rock-salt InN (Fm-3m), on the lattice of HfN / PBE (remark: doubtful) / elastic stiffness c11 442.5 GPa / polycrystalline Poisson's ratio ν (Hill average) 0.285 / aggregate compressional wave velocity VP 6.937 km/s